Computed values

| Compound | Symmetry | Case | Functional | Remark | WF [eV] |
|---|---|---|---|---|---|
| HfTiCSi(010) slab | Pmc2₁ | 4.8 Å slab | DFT (PBE) | - | 4.18 |
| PbGe(110) slab | F-43m | 11.4 Å slab | PBEsol+D3 | - | 4.36 |
| B2 HfCo | Pm-3m | (110) surface, 13.2 Å film | DFT (PBE) | not the ground state; doubtful | 4.03 |
| TiSi | Cmmm | (010) surface, 4.2 Å film | DFT (PBE) | - | 3.66 |
| L12 MnNi3 | Pm-3m | (111) surface, 8.2 Å film | DFT (PBEsol) | - | 4.63 |
| TaWSe₄ | - | substitutional iron on the tantalum site (Fe_Ta) in a sheet, sublattice concentration 1/6 | DFT (PBE) | - | 5.18 |
| TiWAl4 | Amm2 | (010) surface, 9.6 Å film | r2SCAN+SOC | - | 4.35 |
| Pd₂InSb(100) slab | Pmn2₁ | 5.9 Å slab | DFT (PBEsol) | - | 4.56 |